First-principles data

YZr2Co3 [P4/mmm] by r²SCAN => mean interband ε2 from 800 to 2500 nm 19
Ho$_2$Mo$_3$Si$_4$ [P2$_1$/c, monoclinic] by r²SCAN => mean interband ε2 from 800 to 2500 nm 34
Rh2Ir3 [I4/mmm] by r²SCAN => mean interband ε2 from 800 to 2500 nm 61
Y$_8$PtSe$_4$S$_3$ [R$\bar{3}$m, rhombohedral] by r²SCAN => mean interband ε2 from 800 to 2500 nm 26
AuAlSe$_2$ [P2$_1$/m, monoclinic] by r2SCAN+rVV10 => mean interband ε2 from 800 to 2500 nm 12
Ti$_4$CuAlC$_2$ [P$\bar{6}$m2, hexagonal] by r²SCAN => mean interband ε2 from 800 to 2500 nm 31
BaRh$_2$Si$_2$ [Fddd, orthorhombic] by r²SCAN => mean interband ε2 from 800 to 2500 nm 24
LaAl$_2$Ge$_2$ [I4/mmm, tetragonal] by r²SCAN => mean interband ε2 from 800 to 2500 nm 27
Y2MgIr4Sn3 [P-4m2] by r²SCAN => mean interband ε2 from 800 to 2500 nm 30
Zr4Ru5In [P4/mmm] by r²SCAN => mean interband ε2 from 800 to 2500 nm 22
Y4Rh2InGe4 [C2/m] by r²SCAN => mean interband ε2 from 800 to 2500 nm 25
YCuIn [P$\bar{6}$2m, hexagonal] by r²SCAN => mean interband ε2 from 800 to 2500 nm 33
ScAu$_4$In [Cmmm, orthorhombic] by r²SCAN => mean interband ε2 from 800 to 2500 nm 28
La$_3$Au$_2$Ge$_2$ [C2/m, monoclinic] by r²SCAN => mean interband ε2 from 800 to 2500 nm 25
Ta$_4$BSe$_5$ [C2/m, monoclinic] by r²SCAN => mean interband ε2 from 800 to 2500 nm 8.1
La$_2$Ir$_9$B$_6$ [P6/mmm, hexagonal] by r²SCAN => mean interband ε2 from 800 to 2500 nm 18
TaMnNiPt [Pmmm, orthorhombic] by r²SCAN => mean interband ε2 from 800 to 2500 nm 31
Cu$_2$PdSnSe$_4$ [I$\bar{4}$2m, tetragonal] by r²SCAN => mean interband ε2 from 800 to 2500 nm 15
Zr2Pd3Au3 [R32] by r²SCAN => mean interband ε2 from 800 to 2500 nm 6.0
Y$_5$Sn$_4$ [P6$_3$/mcm, hexagonal] by r²SCAN => mean interband ε2 from 800 to 2500 nm 27
ScAu$_3$Al$_7$ [R$\bar{3}$c, rhombohedral] by r²SCAN => mean interband ε2 from 800 to 2500 nm 27
Ba2Pt6GaSb [C2/m] by r²SCAN => mean interband ε2 from 800 to 2500 nm 28
Zr$_3$Ru$_2$In [P4/mmm, tetragonal] by r²SCAN => mean interband ε2 from 800 to 2500 nm 38
NbPd9Sn2 [P4/mmm] by r²SCAN => mean interband ε2 from 800 to 2500 nm 48